We ran r2SCAN meta-GGA on a Ga atom (bonded to 4 O; 2.78 Å from the defect) at an O vacancy holding two H (charge 0; as two H on metals; the missing O was bonded to 2 Ga and 2 Zn; nearest metals Ga at 1.8 Å, Zn at 2.1 Å, Ga at 2.7 Å, Zn at 2.7 Å and Zn at 3.6 Å) in amorphous InGaZnO4 of low density (5.24 g/cm³) (remark: not checked against measurements; a learned potential made the glass; includes a lasting rearrangement of the glass; with the core hole its sign may differ) and found that its Ga 1s XPS binding energy shift (initial-state approximation) referenced to the mean of all Ga sites in the defect-free film is -0.18 eV and its initial-state gallium 1s core-electron binding energy minus that of the same atom without the defect is -0.25 eV.